DFT results

* perovskite BaTiO3 with 2 Ba replaced by Pb in a supercell of 8 formula units, one quasi-random cell, stress-free, space group Cm, pseudocubic axes a ≤ b ≤ c: DFT-PBEsol (remark: the same calculation in PBEsol on the r2SCAN+rVV10 structure missed its lab check) optical permittivity along a 6.49, optical permittivity along b 6.49, optical permittivity along c 6.07
* perovskite-type BaTiO3 co-doped on the Ti sublattice with 1 In and 1 Ta per 8 formula units, lowest arrangement found, stress-free, space group Cm, pseudocubic axes a ≤ b ≤ c: PBEsol on r2SCAN+rVV10 geometries (remark: this method missed its lab check) optical permittivity along a 5.59, optical permittivity along b 5.59, optical permittivity along c 5.35
* perovskite-type BaTiO3 in which lanthanum replaces 1 of the barium atoms and aluminum replaces 1 of the titanium atoms in 8 formula units, one quasi-random cell, stress-free, space group R3m, pseudocubic axes a ≤ b ≤ c: PBEsol on r2SCAN+rVV10 geometries (remark: this method missed its lab check) optical permittivity along a 6.02, optical permittivity along b 6.02, optical permittivity along c 6.02
* rutile TiO2 codoped with 1 Zn_Ti and 2 Sb_Ti per 16 f.u., lowest arrangement found, stress-free, space group Fmm2, the ideal rutile cell's axes a ≤ b: DFT (LDA) (remark: the same calculation in PBEsol on the r2SCAN+rVV10 structure missed its lab check; the rutile cell can't hold a distortion that may lower it) optical permittivity along a 6.68, optical permittivity along b 6.68, optical permittivity along c 7.83
* superlattice of alternating (100) layers of anatase TiO2 and SnO2, 3 and 1 cation planes in turn, stress-free, space group Pmma, the ideal anatase cell's axes: PBEsol on r2SCAN+rVV10 geometries (remark: this method missed its lab check) optical permittivity along a 6.07, optical permittivity along b 5.80, optical permittivity along c 5.61
* perovskite SrHfO3 with 2 Hf replaced by Sn in a supercell of 8 formula units, one quasi-random cell, stress-free, space group P21/m, pseudocubic axes a ≤ b ≤ c: PBEsol on r2SCAN+rVV10 geometries (remark: this method missed its lab check) optical permittivity along a 4.36, optical permittivity along b 4.40, optical permittivity along c 4.40
* rutile TiO2 with 1 Zn for Ti and 1 W for Ti in 16 formula units, lowest arrangement found, stress-free, space group Fmm2, the ideal rutile cell's axes a ≤ b: DFT (LDA) (remark: the same calculation in PBEsol on the r2SCAN+rVV10 structure missed its lab check) optical permittivity along a 7.28, optical permittivity along b 7.28, optical permittivity along c 8.40
* perovskite-type SrTiO3 in which sodium replaces 1 of the strontium atoms and tantalum replaces 1 of the titanium atoms in 8 formula units, one quasi-random cell, stress-free, space group Cm, pseudocubic axes a ≤ b ≤ c: DFT (LDA) (remark: the same calculation in PBEsol on the r2SCAN+rVV10 structure missed its lab check; its symmetry isn't settled) optical permittivity along a 6.12, optical permittivity along b 6.06, optical permittivity along c 6.06
* BaTiO3 perovskite (1 Sc replacing Ti, 1 H interstitial, 8-f.u. cell), lowest arrangement found, stress-free, space group P1, pseudocubic axes a ≤ b ≤ c: DFT (LDA) (remark: the same calculation in PBEsol on the r2SCAN+rVV10 structure missed its lab check) optical permittivity along a 5.97, optical permittivity along b 5.75, optical permittivity along c 5.69